DFT results

HfZr₇C₃N₅ [#8] by DFT-PBE => density of states within about 0.4 eV of the Fermi level 0.270 states/eV per atom
HfTiSn₂S₈ [#1], point defect Sb_Sn (site 2 of 2), 1 in every 4 substituted by PBE+D3(BJ) => density of states within about 0.4 eV of the Fermi level 0.145 states/eV per atom
Si₂CGe [#156], point defect Fᵢ⁰, cell size N_atoms = 36 by DFT-PBEsol => density of states within about 0.4 eV of the Fermi level 0.192 states/eV per atom
Hf₂ZrTiSe₈ [#164], point defect Bi_Se (site 3 of 4), with 12.5% bismuth by DFT (LDA) => density of states within about 0.4 eV of the Fermi level 0.304 states/eV per atom